Task: estimate the HSE06 on r2SCAN+rVV10 geometries result for a 5-layer stack of BN in Ab Bc Ca Ac Ca stacking (stacking written from the bottom layer up, anion sites capitalized) (remark: not checked against measurements).
Answer: change in average atomic-site electrostatic potential from layer 1 to layer 2 (numbered from the bottom up) 133.4 mV, change in average atomic-site electrostatic potential from layer 2 to layer 3 (numbered from the bottom up) 117.6 mV, change in average atomic-site electrostatic potential from layer 3 to layer 4 (numbered from the bottom up) 1.6 mV and change in average atomic-site electrostatic potential from layer 4 to layer 5 (numbered from the bottom up) -21.3 mV

Q: What does LDA on r2SCAN geometries give for the intrinsic stacking fault on (111) in cubic Al in Fm3̄m, cubic (normal strain of +3% across the plane (positive = tensile), σ⊥ held at the resulting value and its work included) (remark: not checked against measurements)?
A: The planar fault energy is 109 mJ/m².

Task: estimate the LAK on r2SCAN geometries result for an O atom (bonded to 2 In and 2 Ga; 3.00 Å from the defect) at an O vacancy (charge 0; the missing O was bonded to 3 In and 1 Zn; nearest metals In at 1.9 Å, In at 2.2 Å, Zn at 2.3 Å, In at 2.3 Å and Zn at 3.2 Å) in amorphous mixed oxide of indium, gallium and zinc in the atomic proportions 4:2:3 (remark: such values missed their lab check; a learned potential made the glass; it may ionize in a larger cell).
Answer: ¹⁷O NMR quadrupolar coupling parameter C_Q 2.82 MHz

Task: estimate the r²SCAN result for an O atom (bonded to 3 In and 1 Zn; 2.88 Å from the defect) at an O vacancy holding one H (charge -1; as H on metal; the missing O was bonded to 3 In; nearest metals Ga at 1.6 Å, In at 2.1 Å, In at 2.1 Å, In at 2.2 Å and In at 3.9 Å) in amorphous mixed oxide of indium, gallium and zinc in the atomic proportions 10:1:1 (remark: not checked against measurements; a learned potential made the glass; it may ionize in a larger cell; metals trap two of the electrons, and in HSE06 such forms are almost never as stable as charge +1; without the cell's charged background, about 0.2 eV higher per unit of positive charge; with the core hole its sign may differ).
Answer: O 1s BE shift (initial state only) vs. mean O BE of the defect-free film 0.25 eV and initial-state chemical shift of the O 1s XPS binding energy from the same atom's defect-free value -0.02 eV

Task: estimate the ωB97M(2)//PBE0-D3(BJ) result for the gas-phase reaction WCl4 + SiH4 → WHCl3 + SiH3Cl (remark: not checked against measurements).
Answer: heat of reaction at 298 K (ΔH, negative if exothermic) 22.1 kJ mol⁻¹

Q: What does RPBE + defect scattering theory give for a Si vacancy in orthorhombic CaSi in Cmcm, orthorhombic (remark: not checked against measurements)?
A: The average residual resistivity per at.% over crystal directions, dilute limit is 50.7 μΩ cm per at.%.

Q: What does r2SCAN+rVV10 give for an unsupported 5-cation-layer Hf₀.₅Zr₀.₅O₂ (011) slab cleaved from the antipolar Pbca phase (orientation given in the axes of a 10.0 × 5.2 × 5.1 Å cell, Hf planes alternating with Zr planes, both faces clean) (remark: not checked against measurements; it may have no barrier to the lower form; only metastable)?
A: The mean cation–O bond length for 2-coordinate O on the higher-vacuum-level side is 2.01 angstrom, the average Bader charge of 2-fold cation-coordinated oxygen at the higher-vacuum-level surface is -1.26 e, the mean cation–O bond length for 3-coordinate O on the higher-vacuum-level side is 2.15 angstrom and the average Bader charge of 3-fold cation-coordinated oxygen at the higher-vacuum-level surface is -1.32 e.

Task: estimate the r2SCAN+rVV10 result for polar orthorhombic (Pca21) HfO₂ with Gd on 6.25% of the cation sites and compensating vacancies on 1.56% of the O sites ((001)-oriented film at 0% biaxial strain, single Hf₃₀Gd₂O₆₃ special quasirandom structure) (remark: not checked against measurements).
Answer: a 5.251 angstrom, cell length b 5.036 angstrom and unit-cell dimension along the c axis 5.077 angstrom